Calculated properties

rMS-RPBEl gives SnSi5C4Ge2 (space group Pmm2) an electronic density of states near the Fermi level (within about 0.4 eV) of 0.113 states/eV per atom.
r2SCAN predicts that the W_Sc defect in rock-salt scandium monosulfide (space group Fm-3m) (1 of 16 replaced) has an electronic density of states near the Fermi level (within about 0.4 eV) of 0.512 states/eV per atom.
r2SCAN+D3(BJ) gives the O_N defect (site 2 of 2) in Mo4N3 (space group Imm2) (dopant: O, 6.67%) an electronic density of states near the Fermi level (within about 0.4 eV) of 0.426 states/eV per atom.
optPBE-vdW predicts that Sr2CuGa (space group R3m) has an electronic density of states near the Fermi level (within about 0.4 eV) of 0.819 states/eV per atom.
r2SCAN gives the Hf_Zr defect (next to 6 C) in Zr8In2C3N3 (space group P-3m1) (1 of 24 replaced) (remark: doubtful) an electronic density of states near the Fermi level (within about 0.4 eV) of 0.254 states/eV per atom.
r2SCAN+rVV10 predicts that Zr substituting for Co in Fe2CoGe (space group F-43m) (1 in 8) has an electronic density of states near the Fermi level (within about 0.4 eV) of 0.583 states/eV per atom, a spin polarization around the Fermi energy of -34.81 % and a highest spin magnetic moment among all atomic sites of 2.927 Bohr magnetons.
vdW-DF-cx gives the V_Se^0 defect in Ni2Se3 (space group R-3c) (30-atom host supercell) an electronic density of states near the Fermi level (within about 0.4 eV) of 0.657 states/eV per atom.
PBEsol gives a neutral Ag vacancy (site 1 of 5) in PtAg15 (space group P-6m2) (32-atom cell) an electronic density of states near the Fermi level (within about 0.4 eV) of 0.301 states/eV per atom.